Relaxed structures from a DFT study of the etch step (*Si)2(*SiH)SnH + H2O2(g) → (*Si)2SnH(OH) + *SiH(OH) (H2O2 breaking the Sn-Si dimer bond; Sn in place of the reacting Si atom) on Si(100)-(2×1), with one H on each dimer atom

They can include metastable forms, forms that only their symmetry keeps from distorting, and reference structures, such as a clean host or a free molecule. Many lattices were held, and may come from another functional. Learned potentials proposed many of the starting structures, and made any amorphous part.

A slab (26 H, 2 O, 55 Si and 1 Sn atoms), relaxed in r2SCAN+rVV10 with the first 32 atoms held:
84
Lattice="10.8715 0 0 0 10.8715 0 0 0 25" pbc="T T F"
H 0.806 0.806 6.005
H 6.239 0.804 6
H 1.912 1.912 6.005
H 7.35 1.914 6
H 3.524 3.524 6.005
H 8.957 3.522 6
H 4.63 4.63 6.005
H 10.068 4.632 6
H 0.804 6.239 6
H 6.242 6.242 6.005
H 7.348 7.348 6.005
H 1.914 7.35 6
H 3.522 8.957 6
H 8.959 8.959 6.005
H 4.632 10.068 6
H 10.066 10.066 6.005
Si 0 0 6.928
Si 5.436 0 6.928
Si 2.718 2.718 6.928
Si 8.154 2.718 6.928
Si 0 5.436 6.928
Si 5.436 5.436 6.928
Si 2.718 8.154 6.928
Si 8.154 8.154 6.928
Si 4.077 1.359 8.287
Si 9.513 1.359 8.287
Si 1.359 4.077 8.287
Si 6.795 4.077 8.287
Si 4.077 6.795 8.287
Si 9.513 6.795 8.287
Si 1.359 9.513 8.287
Si 6.795 9.513 8.287
Si 8.128 0.026 9.64
Si 5.453 2.702 9.647
Si 10.854 2.739 9.642
Si 8.17 5.414 9.639
Si 2.697 5.458 9.644
Si 0.029 8.126 9.641
Si 5.415 8.17 9.643
Si 2.74 10.852 9.639
Si 1.37 1.363 10.924
Si 4.072 4.082 10.933
Si 6.787 6.783 10.927
Si 9.515 9.511 10.901
Si 6.791 1.365 11.079
Si 9.507 4.077 11.066
Si 1.365 6.792 11.086
Si 4.076 9.513 11.068
Si 8.157 8.157 12.216
Si 10.87 10.869 12.218
Si 2.718 2.726 12.256
Si 5.422 5.437 12.265
Si 8.157 2.723 12.474
Si 10.859 5.43 12.467
Si 2.721 8.168 12.478
Si 5.432 10.868 12.468
Si 9.575 1.267 13.706
Si 4.011 1.422 13.727
Si 1.363 3.967 13.718
Si 6.724 4.141 13.735
Si 4.191 6.798 13.736
Si 9.446 6.879 13.705
Si 6.891 9.455 13.7
Si 1.28 9.595 13.713
Si 2.205 0.506 14.938
Si 0.472 2.18 14.929
Si 7.652 5.964 14.913
Si 5.981 7.698 14.937
Si 10.367 8.664 14.932
Si 8.663 10.365 14.929
Si 5.051 3.091 15.009
Sn 3.208 4.944 15.218
H 2.569 0.122 16.334
H 0.095 2.562 16.323
H 5.547 2.592 16.325
H 8.056 5.6 16.315
H 5.62 8.079 16.331
H 10.742 8.281 16.325
H 8.279 10.741 16.321
H 2.69 5.374 16.792
H 6.477 5.436 17.433
O 5.537 5.252 17.6
O 5.187 6.389 18.438
H 4.996 5.929 19.268

A slab (26 H, 2 O, 55 Si and 1 Sn atoms), relaxed in r2SCAN+rVV10 with the first 32 atoms held:
84
Lattice="10.8715 0 0 0 10.8715 0 0 0 25" pbc="T T F"
H 0.806 0.806 6.005
H 6.239 0.804 6
H 1.912 1.912 6.005
H 7.35 1.914 6
H 3.524 3.524 6.005
H 8.957 3.522 6
H 4.63 4.63 6.005
H 10.068 4.632 6
H 0.804 6.239 6
H 6.242 6.242 6.005
H 7.348 7.348 6.005
H 1.914 7.35 6
H 3.522 8.957 6
H 8.959 8.959 6.005
H 4.632 10.068 6
H 10.066 10.066 6.005
Si 0 0 6.928
Si 5.436 0 6.928
Si 2.718 2.718 6.928
Si 8.154 2.718 6.928
Si 0 5.436 6.928
Si 5.436 5.436 6.928
Si 2.718 8.154 6.928
Si 8.154 8.154 6.928
Si 4.077 1.359 8.287
Si 9.513 1.359 8.287
Si 1.359 4.077 8.287
Si 6.795 4.077 8.287
Si 4.077 6.795 8.287
Si 9.513 6.795 8.287
Si 1.359 9.513 8.287
Si 6.795 9.513 8.287
Si 8.124 0.03 9.645
Si 10.866 2.733 9.641
Si 8.163 5.417 9.635
Si 2.698 5.455 9.645
Si 0.025 8.129 9.641
Si 5.42 8.159 9.64
Si 2.737 10.863 9.635
Si 5.456 2.698 9.652
Si 1.385 1.375 10.945
Si 4.072 4.08 10.937
Si 6.78 6.769 10.945
Si 9.512 9.512 10.905
Si 9.5 4.067 11.037
Si 4.088 9.525 11.035
Si 6.791 1.365 11.095
Si 1.365 6.79 11.082
Si 0.001 0.002 12.218
Si 8.153 8.152 12.221
Si 2.756 2.725 12.296
Si 5.426 5.399 12.294
Si 10.826 5.432 12.437
Si 2.721 8.202 12.437
Si 8.163 2.744 12.47
Si 5.41 10.862 12.466
Si 9.566 1.267 13.697
Si 1.289 3.928 13.679
Si 4.226 6.867 13.68
Si 9.433 6.871 13.708
Si 6.888 9.461 13.696
Si 1.281 9.595 13.707
Si 4.03 1.411 13.774
Si 6.74 4.124 13.775
H 6.666 1.487 14.801
Si 2.204 0.491 14.946
Si 0.459 2.148 14.948
Si 7.662 5.95 14.947
Si 6.007 7.697 14.947
Si 10.371 8.655 14.92
Si 8.664 10.362 14.919
Si 5.592 2.559 15.122
Sn 2.844 5.309 15.142
O 4.253 3.904 15.777
H 2.541 0.097 16.347
H 0.086 2.565 16.333
H 8.053 5.612 16.348
H 5.591 8.072 16.331
H 10.762 8.265 16.309
H 8.298 10.726 16.321
H 4.312 3.827 16.74
H 2.332 5.822 16.704
O 5.753 2.384 16.789
H 6.409 1.716 17.008

A slab (26 H, 2 O, 55 Si and 1 Sn atoms), relaxed in r2SCAN+rVV10 with the first 32 atoms held:
84
Lattice="10.8715 0 0 0 10.8715 0 0 0 25" pbc="T T F"
H 0.806 0.806 6.005
H 6.239 0.804 6
H 1.912 1.912 6.005
H 7.35 1.914 6
H 3.524 3.524 6.005
H 8.957 3.522 6
H 4.63 4.63 6.005
H 10.068 4.632 6
H 0.804 6.239 6
H 6.242 6.242 6.005
H 7.348 7.348 6.005
H 1.914 7.35 6
H 3.522 8.957 6
H 8.959 8.959 6.005
H 4.632 10.068 6
H 10.066 10.066 6.005
Si 0 0 6.928
Si 5.436 0 6.928
Si 2.718 2.718 6.928
Si 8.154 2.718 6.928
Si 0 5.436 6.928
Si 5.436 5.436 6.928
Si 2.718 8.154 6.928
Si 8.154 8.154 6.928
Si 4.077 1.359 8.287
Si 9.513 1.359 8.287
Si 1.359 4.077 8.287
Si 6.795 4.077 8.287
Si 4.077 6.795 8.287
Si 9.513 6.795 8.287
Si 1.359 9.513 8.287
Si 6.795 9.513 8.287
Si 8.128 0.026 9.641
Si 5.453 2.702 9.648
Si 10.855 2.737 9.642
Si 8.171 5.414 9.638
Si 2.697 5.458 9.645
Si 0.029 8.126 9.641
Si 5.416 8.169 9.642
Si 2.741 10.851 9.638
Si 1.371 1.361 10.922
Si 4.072 4.083 10.935
Si 6.79 6.784 10.926
Si 9.514 9.51 10.903
Si 6.79 1.364 11.082
Si 9.506 4.074 11.064
Si 1.366 6.792 11.087
Si 4.078 9.513 11.066
Si 8.156 8.156 12.218
Si -0.001 10.868 12.218
Si 2.719 2.722 12.256
Si 5.428 5.437 12.265
Si 8.156 2.723 12.477
Si 10.852 5.434 12.463
Si 2.723 8.17 12.476
Si 5.433 10.864 12.47
Si 9.573 1.262 13.705
Si 4.009 1.415 13.729
Si 1.347 3.958 13.708
Si 6.734 4.151 13.741
Si 4.207 6.813 13.731
Si 9.433 6.872 13.708
Si 6.888 9.448 13.707
Si 1.279 9.591 13.713
Si 2.202 0.502 14.939
Si 0.468 2.173 14.931
Si 10.366 8.656 14.929
Si 8.664 10.359 14.929
Si 5.058 3.088 14.999
Si 7.658 5.957 14.95
Si 5.99 7.694 14.96
Sn 3.211 4.94 15.172
H 2.567 0.122 16.336
H 0.096 2.56 16.325
H 5.528 2.612 16.335
H 8.083 5.579 16.328
H 5.6 8.096 16.34
H 10.745 8.276 16.323
H 8.286 10.739 16.322
H 2.681 5.376 16.761
O 5.52 5.561 17.511
H 5.734 4.743 17.984
H 3.781 6.066 18.028
O 4.639 6.207 18.468

A slab (26 H, 2 O, 55 Si and 1 Sn atoms), relaxed in r2SCAN+rVV10 with the first 32 atoms held:
84
Lattice="10.8715 0 0 0 10.8715 0 0 0 25" pbc="T T F"
H 0.806 0.806 6.005
H 6.239 0.804 6
H 1.912 1.912 6.005
H 7.35 1.914 6
H 3.524 3.524 6.005
H 8.957 3.522 6
H 4.63 4.63 6.005
H 10.068 4.632 6
H 0.804 6.239 6
H 6.242 6.242 6.005
H 7.348 7.348 6.005
H 1.914 7.35 6
H 3.522 8.957 6
H 8.959 8.959 6.005
H 4.632 10.068 6
H 10.066 10.066 6.005
Si 0 0 6.928
Si 5.436 0 6.928
Si 2.718 2.718 6.928
Si 8.154 2.718 6.928
Si 0 5.436 6.928
Si 5.436 5.436 6.928
Si 2.718 8.154 6.928
Si 8.154 8.154 6.928
Si 4.077 1.359 8.287
Si 9.513 1.359 8.287
Si 1.359 4.077 8.287
Si 6.795 4.077 8.287
Si 4.077 6.795 8.287
Si 9.513 6.795 8.287
Si 1.359 9.513 8.287
Si 6.795 9.513 8.287
Si 8.123 0.029 9.644
Si 10.867 2.734 9.642
Si 8.162 5.418 9.634
Si 2.697 5.455 9.644
Si 0.024 8.129 9.64
Si 5.42 8.16 9.642
Si 2.738 10.861 9.634
Si 5.456 2.697 9.651
Si 1.386 1.372 10.944
Si 4.071 4.079 10.935
Si 6.778 6.769 10.946
Si 9.51 9.511 10.904
Si 9.499 4.067 11.036
Si 4.085 9.525 11.038
Si 6.788 1.363 11.094
Si 1.363 6.791 11.081
Si 0 -0.001 12.216
Si 8.15 8.152 12.221
Si 2.757 2.724 12.296
Si 5.421 5.399 12.293
Si 10.824 5.433 12.435
Si 2.72 8.202 12.439
Si 8.163 2.741 12.464
Si 5.41 10.862 12.47
Si 9.563 1.263 13.692
Si 1.286 3.925 13.676
Si 4.219 6.862 13.682
Si 9.432 6.872 13.708
Si 6.883 9.456 13.699
Si 1.279 9.594 13.709
Si 4.029 1.41 13.781
Si 6.741 4.124 13.767
H 6.667 1.486 14.805
Si 0.45 2.148 14.944
Si 7.663 5.946 14.943
Si 6.004 7.689 14.946
Si 10.367 8.657 14.921
Si 8.66 10.361 14.917
Si 2.198 0.492 14.95
Si 5.598 2.565 15.122
Sn 2.837 5.303 15.144
O 4.249 3.897 15.771
H 2.534 0.094 16.35
H 0.068 2.57 16.325
H 8.055 5.602 16.343
H 5.591 8.064 16.332
H 10.754 8.27 16.312
H 8.3 10.728 16.32
H 4.349 3.86 16.732
H 2.329 5.807 16.71
O 5.789 2.424 16.789
H 6.47 1.781 17.008

A slab (26 H, 2 O, 55 Si and 1 Sn atoms), relaxed in r2SCAN+rVV10 with the first 32 atoms held:
84
Lattice="10.8715 0 0 0 10.8715 0 0 0 25" pbc="T T F"
H 0.806 0.806 6.005
H 6.239 0.804 6
H 1.912 1.912 6.005
H 7.35 1.914 6
H 3.524 3.524 6.005
H 8.957 3.522 6
H 4.63 4.63 6.005
H 10.068 4.632 6
H 0.804 6.239 6
H 6.242 6.242 6.005
H 7.348 7.348 6.005
H 1.914 7.35 6
H 3.522 8.957 6
H 8.959 8.959 6.005
H 4.632 10.068 6
H 10.066 10.066 6.005
Si 0 0 6.928
Si 5.436 0 6.928
Si 2.718 2.718 6.928
Si 8.154 2.718 6.928
Si 0 5.436 6.928
Si 5.436 5.436 6.928
Si 2.718 8.154 6.928
Si 8.154 8.154 6.928
Si 4.077 1.359 8.287
Si 9.513 1.359 8.287
Si 1.359 4.077 8.287
Si 6.795 4.077 8.287
Si 4.077 6.795 8.287
Si 9.513 6.795 8.287
Si 1.359 9.513 8.287
Si 6.795 9.513 8.287
Si 8.127 0.025 9.641
Si 5.452 2.7 9.648
Si 10.856 2.738 9.642
Si 8.173 5.414 9.638
Si 2.696 5.456 9.644
Si 0.027 8.125 9.641
Si 5.415 8.171 9.642
Si 2.74 10.855 9.638
Si 1.37 1.365 10.927
Si 4.07 4.08 10.934
Si 6.791 6.785 10.923
Si 9.512 9.508 10.902
Si 6.79 1.363 11.081
Si 9.511 4.075 11.066
Si 1.364 6.789 11.086
Si 4.078 9.519 11.065
Si 8.156 8.154 12.222
Si 10.869 10.866 12.215
Si 2.721 2.723 12.267
Si 5.43 5.434 12.254
Si 8.159 2.722 12.47
Si 10.855 5.433 12.472
Si 2.72 8.173 12.466
Si 5.431 10.869 12.476
Si 9.57 1.26 13.701
Si 4.011 1.423 13.746
Si 1.349 3.957 13.727
Si 6.732 4.143 13.729
Si 4.197 6.806 13.709
Si 9.434 6.873 13.715
Si 6.888 9.452 13.708
Si 1.278 9.591 13.707
Si 2.205 0.491 14.944
Si 0.466 2.161 14.932
Si 7.65 5.948 14.938
Si 5.98 7.684 14.934
Si 10.368 8.659 14.93
Si 8.664 10.361 14.932
Si 5.075 3.091 15.016
Sn 3.225 4.938 15.174
H 2.55 0.082 16.336
H 0.066 2.54 16.323
H 5.562 2.627 16.344
H 8.033 5.583 16.334
H 5.59 8.055 16.327
H 10.749 8.284 16.324
H 8.287 10.746 16.323
H 2.794 5.474 16.763
O 2.779 2.626 17.469
H 1.876 2.406 17.747
H 3.146 4.352 18.132
O 3.205 3.479 18.563

A slab (26 H, 2 O, 55 Si and 1 Sn atoms), relaxed in r2SCAN+rVV10 with the first 32 atoms held:
84
Lattice="10.8715 0 0 0 10.8715 0 0 0 25" pbc="T T F"
H 0.806 0.806 6.005
H 6.239 0.804 6
H 1.912 1.912 6.005
H 7.35 1.914 6
H 3.524 3.524 6.005
H 8.957 3.522 6
H 4.63 4.63 6.005
H 10.068 4.632 6
H 0.804 6.239 6
H 6.242 6.242 6.005
H 7.348 7.348 6.005
H 1.914 7.35 6
H 3.522 8.957 6
H 8.959 8.959 6.005
H 4.632 10.068 6
H 10.066 10.066 6.005
Si 0 0 6.928
Si 5.436 0 6.928
Si 2.718 2.718 6.928
Si 8.154 2.718 6.928
Si 0 5.436 6.928
Si 5.436 5.436 6.928
Si 2.718 8.154 6.928
Si 8.154 8.154 6.928
Si 4.077 1.359 8.287
Si 9.513 1.359 8.287
Si 1.359 4.077 8.287
Si 6.795 4.077 8.287
Si 4.077 6.795 8.287
Si 9.513 6.795 8.287
Si 1.359 9.513 8.287
Si 6.795 9.513 8.287
Si 8.128 0.026 9.64
Si 5.453 2.702 9.648
Si 10.854 2.738 9.642
Si 8.17 5.414 9.639
Si 2.698 5.457 9.644
Si 0.029 8.126 9.641
Si 5.415 8.17 9.643
Si 2.74 10.852 9.638
Si 1.369 1.362 10.922
Si 4.073 4.083 10.934
Si 6.788 6.784 10.927
Si 9.516 9.512 10.902
Si 6.791 1.364 11.081
Si 9.506 4.076 11.065
Si 1.367 6.792 11.086
Si 4.077 9.514 11.068
Si 8.157 8.157 12.215
Si -0.001 10.869 12.219
Si 2.718 2.725 12.254
Si 5.425 5.438 12.266
Si 8.157 2.721 12.476
Si 10.857 5.431 12.463
Si 2.723 8.169 12.478
Si 5.433 10.866 12.47
Si 9.576 1.266 13.707
Si 4.007 1.418 13.727
Si 1.357 3.963 13.71
Si 6.732 4.147 13.738
Si 4.195 6.8 13.735
Si 9.443 6.878 13.702
Si 6.892 9.453 13.703
Si 1.281 9.594 13.715
Si 2.202 0.506 14.941
Si 0.47 2.18 14.931
Si 7.662 5.959 14.927
Si 5.987 7.692 14.942
Si 10.368 8.66 14.931
Si 8.665 10.362 14.93
Si 5.04 3.104 14.991
Sn 3.19 4.955 15.21
H 2.57 0.124 16.336
H 0.095 2.567 16.323
H 5.535 2.591 16.312
H 8.089 5.6 16.317
H 5.621 8.077 16.336
H 10.743 8.275 16.324
H 8.282 10.741 16.322
H 2.675 5.365 16.788
O 5.476 5.454 17.481
H 6.408 5.619 17.69
H 5.157 3.634 17.866
O 5.154 4.415 18.445

A slab (26 H, 2 O, 55 Si and 1 Sn atoms), relaxed in r2SCAN+rVV10 with the first 32 atoms held:
84
Lattice="10.8715 0 0 0 10.8715 0 0 0 25" pbc="T T F"
H 0.806 0.806 6.005
H 6.239 0.804 6
H 1.912 1.912 6.005
H 7.35 1.914 6
H 3.524 3.524 6.005
H 8.957 3.522 6
H 4.63 4.63 6.005
H 10.068 4.632 6
H 0.804 6.239 6
H 6.242 6.242 6.005
H 7.348 7.348 6.005
H 1.914 7.35 6
H 3.522 8.957 6
H 8.959 8.959 6.005
H 4.632 10.068 6
H 10.066 10.066 6.005
Si 0 0 6.928
Si 5.436 0 6.928
Si 2.718 2.718 6.928
Si 8.154 2.718 6.928
Si 0 5.436 6.928
Si 5.436 5.436 6.928
Si 2.718 8.154 6.928
Si 8.154 8.154 6.928
Si 4.077 1.359 8.287
Si 9.513 1.359 8.287
Si 1.359 4.077 8.287
Si 6.795 4.077 8.287
Si 4.077 6.795 8.287
Si 9.513 6.795 8.287
Si 1.359 9.513 8.287
Si 6.795 9.513 8.287
Si 8.127 0.027 9.64
Si 5.453 2.702 9.648
Si 10.854 2.738 9.643
Si 8.17 5.414 9.639
Si 2.698 5.457 9.644
Si 0.029 8.126 9.641
Si 5.415 8.17 9.643
Si 2.74 10.852 9.638
Si 1.37 1.363 10.923
Si 4.073 4.082 10.934
Si 6.787 6.783 10.928
Si 9.515 9.512 10.9
Si 6.791 1.364 11.081
Si 9.505 4.075 11.066
Si 1.366 6.791 11.085
Si 4.077 9.513 11.068
Si 8.157 8.157 12.213
Si 10.87 10.869 12.218
Si 2.719 2.725 12.255
Si 5.426 5.434 12.268
Si 8.153 2.724 12.478
Si 10.856 5.432 12.462
Si 2.723 8.168 12.477
Si 5.43 10.869 12.471
Si 9.574 1.266 13.705
Si 4.011 1.425 13.732
Si 1.358 3.965 13.71
Si 6.727 4.144 13.747
Si 4.189 6.794 13.734
Si 9.438 6.876 13.7
Si 6.892 9.456 13.7
Si 1.28 9.593 13.713
Si 2.202 0.506 14.936
Si 0.47 2.18 14.928
Si 7.669 5.95 14.938
Si 5.993 7.683 14.925
Si 10.367 8.657 14.927
Si 8.667 10.361 14.928
Si 5.049 3.094 15.017
Sn 3.198 4.941 15.213
H 2.565 0.122 16.334
H 0.095 2.564 16.322
H 5.533 2.595 16.337
H 8.093 5.604 16.325
H 5.621 8.083 16.321
H 10.741 8.275 16.321
H 8.283 10.738 16.321
H 2.653 5.394 16.771
O 5.547 5.46 17.443
H 5.505 6.382 17.739
O 4.829 4.792 18.519
H 5.54 4.239 18.871

A slab (26 H, 2 O, 55 Si and 1 Sn atoms), relaxed in r2SCAN+rVV10 with the first 32 atoms held:
84
Lattice="10.8715 0 0 0 10.8715 0 0 0 25" pbc="T T F"
H 0.806 0.806 6.005
H 6.239 0.804 6
H 1.912 1.912 6.005
H 7.35 1.914 6
H 3.524 3.524 6.005
H 8.957 3.522 6
H 4.63 4.63 6.005
H 10.068 4.632 6
H 0.804 6.239 6
H 6.242 6.242 6.005
H 7.348 7.348 6.005
H 1.914 7.35 6
H 3.522 8.957 6
H 8.959 8.959 6.005
H 4.632 10.068 6
H 10.066 10.066 6.005
Si 0 0 6.928
Si 5.436 0 6.928
Si 2.718 2.718 6.928
Si 8.154 2.718 6.928
Si 0 5.436 6.928
Si 5.436 5.436 6.928
Si 2.718 8.154 6.928
Si 8.154 8.154 6.928
Si 4.077 1.359 8.287
Si 9.513 1.359 8.287
Si 1.359 4.077 8.287
Si 6.795 4.077 8.287
Si 4.077 6.795 8.287
Si 9.513 6.795 8.287
Si 1.359 9.513 8.287
Si 6.795 9.513 8.287
Si 8.127 0.025 9.64
Si 5.452 2.701 9.648
Si 10.857 2.738 9.642
Si 8.173 5.414 9.638
Si 2.696 5.456 9.644
Si 0.027 8.125 9.641
Si 5.416 8.171 9.642
Si 2.74 10.854 9.638
Si 1.371 1.365 10.927
Si 4.07 4.08 10.935
Si 6.791 6.784 10.924
Si 9.511 9.508 10.901
Si 6.789 1.363 11.08
Si 9.512 4.076 11.066
Si 1.364 6.789 11.086
Si 4.078 9.518 11.065
Si 8.156 8.153 12.222
Si 10.868 10.866 12.211
Si 2.721 2.723 12.268
Si 5.429 5.435 12.256
Si 8.158 2.723 12.469
Si 10.855 5.433 12.474
Si 2.72 8.171 12.466
Si 5.43 10.869 12.475
Si 9.57 1.26 13.696
Si 4.011 1.421 13.747
Si 1.349 3.956 13.729
Si 6.732 4.142 13.729
Si 4.195 6.805 13.713
Si 9.434 6.873 13.716
Si 6.888 9.452 13.708
Si 1.277 9.59 13.703
Si 2.203 0.488 14.941
Si 0.464 2.158 14.931
Si 7.649 5.948 14.939
Si 5.98 7.685 14.935
Si 10.367 8.661 14.928
Si 8.664 10.362 14.929
Si 5.077 3.088 15.016
Sn 3.226 4.935 15.179
H 2.546 0.071 16.331
H 0.063 2.535 16.323
H 5.564 2.627 16.345
H 8.031 5.583 16.336
H 5.593 8.059 16.327
H 10.749 8.291 16.323
H 8.292 10.75 16.321
H 2.8 5.456 16.775
O 2.785 2.588 17.445
H 1.896 2.351 17.749
H 3.165 4.294 18.144
O 3.242 3.411 18.55

A slab (26 H, 2 O, 55 Si and 1 Sn atoms), relaxed in r2SCAN+rVV10 with the first 32 atoms held:
84
Lattice="10.8715 0 0 0 10.8715 0 0 0 25" pbc="T T F"
H 0.806 0.806 6.005
H 6.239 0.804 6
H 1.912 1.912 6.005
H 7.35 1.914 6
H 3.524 3.524 6.005
H 8.957 3.522 6
H 4.63 4.63 6.005
H 10.068 4.632 6
H 0.804 6.239 6
H 6.242 6.242 6.005
H 7.348 7.348 6.005
H 1.914 7.35 6
H 3.522 8.957 6
H 8.959 8.959 6.005
H 4.632 10.068 6
H 10.066 10.066 6.005
Si 0 0 6.928
Si 5.436 0 6.928
Si 2.718 2.718 6.928
Si 8.154 2.718 6.928
Si 0 5.436 6.928
Si 5.436 5.436 6.928
Si 2.718 8.154 6.928
Si 8.154 8.154 6.928
Si 4.077 1.359 8.287
Si 9.513 1.359 8.287
Si 1.359 4.077 8.287
Si 6.795 4.077 8.287
Si 4.077 6.795 8.287
Si 9.513 6.795 8.287
Si 1.359 9.513 8.287
Si 6.795 9.513 8.287
Si 8.129 0.024 9.642
Si 5.457 2.696 9.649
Si 10.869 2.733 9.642
Si 8.155 5.421 9.636
Si 2.695 5.458 9.644
Si 0.027 8.127 9.642
Si 5.421 8.157 9.643
Si 2.733 10.869 9.637
Si 4.072 4.081 10.928
Si 9.515 9.509 10.908
Si 1.388 1.384 10.959
Si 9.502 4.073 11.027
Si 6.77 6.765 10.959
Si 4.081 9.523 11.029
Si 6.795 1.36 11.085
Si 1.365 6.791 11.087
Si 0.006 -0.001 12.222
Si 8.154 8.148 12.225
Si 2.763 2.749 12.307
Si 5.405 5.391 12.306
Si 10.826 5.423 12.437
Si 2.733 8.198 12.443
Si 8.177 2.735 12.451
Si 5.419 10.851 12.453
Si 9.576 1.269 13.699
Si 1.304 3.944 13.705
Si 4.209 6.843 13.71
Si 9.434 6.865 13.713
Si 6.885 9.451 13.7
Si 1.287 9.592 13.713
Si 4.035 1.405 13.756
Si 6.749 4.116 13.751
Si 10.358 8.667 14.917
Si 8.663 10.363 14.915
Si 2.213 0.492 14.953
Si 0.467 2.153 14.957
Si 7.664 5.935 14.95
Si 6.004 7.684 14.953
Si 5.648 2.506 15.094
Sn 2.517 5.624 15.195
H 6.696 1.459 15.271
H 1.463 6.723 15.997
H 2.562 0.1 16.349
H 0.087 2.553 16.343
H 8.052 5.586 16.348
H 5.607 8.06 16.343
H 10.702 8.324 16.326
H 8.308 10.719 16.318
O 5.216 2.949 16.593
H 4.491 3.623 16.714
O 3.317 4.679 16.802
H 3.343 5.24 17.582

A slab (26 H, 2 O, 55 Si and 1 Sn atoms), relaxed in r2SCAN+rVV10 with the first 32 atoms held:
84
Lattice="10.8715 0 0 0 10.8715 0 0 0 25" pbc="T T F"
H 0.806 0.806 6.005
H 6.239 0.804 6
H 1.912 1.912 6.005
H 7.35 1.914 6
H 3.524 3.524 6.005
H 8.957 3.522 6
H 4.63 4.63 6.005
H 10.068 4.632 6
H 0.804 6.239 6
H 6.242 6.242 6.005
H 7.348 7.348 6.005
H 1.914 7.35 6
H 3.522 8.957 6
H 8.959 8.959 6.005
H 4.632 10.068 6
H 10.066 10.066 6.005
Si 0 0 6.928
Si 5.436 0 6.928
Si 2.718 2.718 6.928
Si 8.154 2.718 6.928
Si 0 5.436 6.928
Si 5.436 5.436 6.928
Si 2.718 8.154 6.928
Si 8.154 8.154 6.928
Si 4.077 1.359 8.287
Si 9.513 1.359 8.287
Si 1.359 4.077 8.287
Si 6.795 4.077 8.287
Si 4.077 6.795 8.287
Si 9.513 6.795 8.287
Si 1.359 9.513 8.287
Si 6.795 9.513 8.287
Si 8.131 0.022 9.641
Si 5.456 2.697 9.648
Si 10.868 2.733 9.642
Si 8.155 5.422 9.636
Si 2.694 5.46 9.645
Si 0.029 8.125 9.643
Si 5.42 8.158 9.642
Si 2.733 10.869 9.637
Si 4.072 4.081 10.927
Si 9.516 9.507 10.908
Si 1.388 1.384 10.958
Si 9.508 4.08 11.027
Si 6.769 6.767 10.958
Si 4.074 9.517 11.031
Si 6.795 1.359 11.08
Si 1.365 6.791 11.093
Si 8.155 8.146 12.226
Si 0.008 10.869 12.222
Si 2.752 2.76 12.305
Si 5.395 5.403 12.303
Si 8.185 2.731 12.441
Si 10.835 5.417 12.447
Si 5.423 10.843 12.445
Si 2.737 8.189 12.453
Si 9.579 1.27 13.696
Si 4.015 1.388 13.734
Si 1.324 3.961 13.727
Si 6.763 4.132 13.725
Si 4.191 6.821 13.733
Si 9.44 6.867 13.715
Si 6.881 9.445 13.701
Si 1.285 9.588 13.714
Si 7.661 5.946 14.948
Si 10.354 8.672 14.924
Si 8.659 10.366 14.907
Si 2.203 0.49 14.958
Si 0.466 2.162 14.952
Si 5.644 2.503 15.003
Si 5.99 7.683 14.954
H 6.699 1.481 15.277
Sn 2.513 5.63 15.278
H 1.378 6.788 15.84
H 0.083 2.545 16.341
H 8.042 5.573 16.344
H 5.611 8.06 16.346
H 10.685 8.344 16.339
H 8.3 10.73 16.309
H 2.569 0.102 16.35
O 5.056 2.991 16.486
H 3.768 4.193 16.871
O 3.16 4.937 17.01
H 5.718 3.177 17.16

A slab (26 H, 2 O, 55 Si and 1 Sn atoms), relaxed in r2SCAN+rVV10 with the first 32 atoms held:
84
Lattice="10.8715 0 0 0 10.8715 0 0 0 25" pbc="T T F"
H 0.806 0.806 6.006
H 6.239 0.804 6
H 1.912 1.912 6.006
H 7.35 1.914 6
H 3.524 3.524 6.006
H 8.957 3.522 6
H 4.63 4.63 6.006
H 10.068 4.632 6
H 0.804 6.239 6
H 6.242 6.242 6.006
H 7.348 7.348 6.006
H 1.914 7.35 6
H 3.522 8.957 6
H 8.959 8.959 6.006
H 4.632 10.068 6
H 10.066 10.066 6.006
Si 0 0 6.928
Si 5.436 0 6.928
Si 2.718 2.718 6.928
Si 8.154 2.718 6.928
Si 0 5.436 6.928
Si 5.436 5.436 6.928
Si 2.718 8.154 6.928
Si 8.154 8.154 6.928
Si 4.077 1.359 8.287
Si 9.513 1.359 8.287
Si 1.359 4.077 8.287
Si 6.795 4.077 8.287
Si 4.077 6.795 8.287
Si 9.513 6.795 8.287
Si 1.359 9.513 8.287
Si 6.795 9.513 8.287
Si 8.13 0.024 9.643
Si 5.457 2.697 9.65
Si 10.868 2.733 9.644
Si 8.156 5.42 9.638
Si 2.696 5.459 9.645
Si 0.027 8.126 9.642
Si 5.422 8.157 9.643
Si 2.732 10.87 9.638
Si 4.073 4.081 10.931
Si 9.514 9.509 10.909
Si 1.387 1.383 10.962
Si 9.502 4.072 11.032
Si 6.769 6.763 10.96
Si 4.082 9.523 11.028
Si 6.795 1.36 11.086
Si 1.364 6.791 11.088
Si 0.004 -0.001 12.226
Si 8.154 8.145 12.224
Si 2.763 2.749 12.31
Si 5.405 5.39 12.311
Si 10.829 5.421 12.444
Si 2.732 8.2 12.44
Si 8.173 2.736 12.457
Si 5.42 10.85 12.453
Si 9.574 1.267 13.703
Si 1.311 3.946 13.714
Si 4.208 6.849 13.71
Si 9.432 6.863 13.716
Si 6.886 9.448 13.702
Si 1.285 9.589 13.716
Si 4.035 1.401 13.754
Si 6.745 4.116 13.761
Si 10.358 8.664 14.92
Si 8.663 10.361 14.919
Si 2.215 0.488 14.955
Si 0.468 2.151 14.956
Si 7.662 5.936 14.957
Si 6.001 7.685 14.961
Si 5.643 2.5 15.1
Sn 2.531 5.634 15.206
H 6.692 1.453 15.273
H 1.438 6.685 16.021
H 0.089 2.548 16.345
H 5.601 8.066 16.346
H 10.705 8.319 16.329
H 8.306 10.716 16.322
H 2.566 0.098 16.351
H 8.054 5.585 16.353
O 5.203 2.922 16.602
H 4.529 3.642 16.733
O 3.474 4.825 16.808
H 2.966 4.913 17.62
